BiF6Li (R-3, No. 148); PBEsol (remark: doubtful); direction-averaged hole mass m_h (harmonic mean): 6.781 m_e
Ge2N4Sn (Pm, No. 6); r2SCAN (remark: doubtful); direction-averaged hole mass m_h (harmonic mean): 3.522 m_e
WMo3Te8 (Imm2), -0.5% biaxial strain in the (010) plane; LDA (remark: doubtful); direction-averaged hole mass m_h (harmonic mean): 0.659 m_e
tetragonal KNbO3, -0.75% uniaxial strain along [110]; WC (remark: doubtful); direction-averaged hole mass m_h (harmonic mean): 1.450 m_e
Cs2N2TeZn3 (P6/mmm, No. 191); PBE+D3(BJ); direction-averaged hole mass m_h (harmonic mean): 0.490 m_e
tetragonal LaO4V, +3% biaxial strain in the (100) plane, other dimensions held; r2SCAN (remark: doubtful); direction-averaged hole mass m_h (harmonic mean): 1.599 m_e
O4WZn (P2/c, No. 13), +2% uniaxial strain along [010], other dimensions held; PBE (remark: doubtful); direction-averaged hole mass m_h (harmonic mean): 2.411 m_e
Li2NbO6Ta (R-3, No. 148), at 8 GPa; PBE (remark: doubtful: the k-points may have missed a band edge, or a crossing of bands); direction-averaged hole mass m_h (harmonic mean): 1.664 m_e
MoSe8W3 (P-6m2, No. 187), +1% biaxial strain in the (0001) plane, other dimensions held; PBEsol; direction-averaged hole mass m_h (harmonic mean): 0.825 m_e
sinoite (N2OSi2); PBE (remark: doubtful); direction-averaged hole mass m_h (harmonic mean): 2.304 m_e
MoO6W (P21, No. 4), -2.25% uniaxial strain along [010], other dimensions held; PW91; direction-averaged hole mass m_h (harmonic mean): 1.710 m_e
Hf2KLaO6 (Pmm2, No. 25); PBEsol (remark: doubtful); direction-averaged hole mass m_h (harmonic mean): 1.886 m_e
Al2As4InSc (P3m1, No. 156); PBEsol; direction-averaged hole mass m_h (harmonic mean): 0.305 m_e
Mg3S4Zn (P3m1, No. 156); PBEsol; direction-averaged hole mass m_h (harmonic mean): 0.594 m_e
α-N4Si3; PBE (remark: doubtful); direction-averaged hole mass m_h (harmonic mean): 1.408 m_e
hexagonal LiO (P63/mmc); r2SCAN (remark: doubtful); direction-averaged hole mass m_h (harmonic mean): 2.786 m_e
Ga5In3S2Se6 (P3m1, No. 156); LDA; direction-averaged hole mass m_h (harmonic mean): 0.207 m_e
HfZr3O8 (Pmm2); vdW-DF-cx (remark: doubtful); direction-averaged hole mass m_h (harmonic mean): 1.564 m_e
AlGaS3 (R3c); RPBE; direction-averaged hole mass m_h (harmonic mean): 0.650 m_e
alpha-GeTe; PBEsol; direction-averaged hole mass m_h (harmonic mean): 0.138 m_e; vs expt.: hole mass 0.3 m_e (2e+20 carriers per cm³, density-of-states)
SnSi2CO8 (C2); rSCAN (remark: doubtful); direction-averaged hole mass m_h (harmonic mean): 3.403 m_e
ScGa2AlN4 (Pm), -1% uniaxial strain along [010]; revPBE (remark: doubtful); direction-averaged hole mass m_h (harmonic mean): 0.594 m_e
Zr3Ge3N8 (R3), -2% biaxial strain in the (0001) plane; PBEsol (remark: doubtful); direction-averaged hole mass m_h (harmonic mean): 1.639 m_e
B3GaN3P (Pmm2, No. 25), at 2 GPa; GFN1-xTB (tight binding); direction-averaged hole mass m_h (harmonic mean): 0.626 m_e
AlGa2InSe4 (P3m1, No. 156), +2% biaxial strain in the (0001) plane; LDA (remark: doubtful: the gap is so narrow that the bands may be inverted); direction-averaged hole mass m_h (harmonic mean): 0.114 m_e
GaVO4 (Cmmm); vdW-DF-C09; direction-averaged hole mass m_h (harmonic mean): 1.767 m_e
MgLa2TiO6 (P21/c), at 12 GPa; vdW-DF2; direction-averaged hole mass m_h (harmonic mean): 1.166 m_e
AsLi2O6Ta (R3, No. 146), -1.2% biaxial strain in the (0001) plane; PBE (remark: doubtful); direction-averaged hole mass m_h (harmonic mean): 2.148 m_e
Ge3N8Si3 (P-6, No. 174), +1.5% biaxial strain in the (0001) plane, other dimensions held; optB88-vdW (remark: doubtful); direction-averaged hole mass m_h (harmonic mean): 3.436 m_e
3R-GaSe; rev-vdW-DF2; direction-averaged hole mass m_h (harmonic mean): 0.186 m_e; vs expt.: GaSe (phase not stated): hole mass 0.5 m_e (density-of-states, approximate value, p-type, Hall constant)
Cd3SSe3Zn (Cm, No. 8), +3% biaxial strain in the (001) plane, other dimensions held; PBEsol; direction-averaged hole mass m_h (harmonic mean): 0.186 m_e; mean in-plane stress σ_∥ (positive = tensile): 3.222 GPa
Al2LuO6Y (I-42m, No. 121); PBE; direction-averaged hole mass m_h (harmonic mean): 1.002 m_e